Ca3BiCuTi3O12 in P1 by r²SCAN -> bulk modulus 163 GPa
Nb5Si4 in Pnma, (010) surface, slab: large by BEEF-vdW, on RPBE's structures -> energy of adsorption E_ad of hydrogen at the BEEF-vdW level -0.37 eV
monoclinic BiIn2O5 in C2/c by r²SCAN -> density 7.62 g cm⁻³, energy above the lowest-energy combination of other phases 107 meV per atom, E_coh 4.13 eV/atom, D(E_F) 0.31 per eV per atom
2H-CuFeO2 by r²SCAN -> density 5.55 g cm⁻³, E_coh 4.78 eV/atom [lab value: CuFeO2 (delafossite, R-3m): density = 5.41 g/cm³]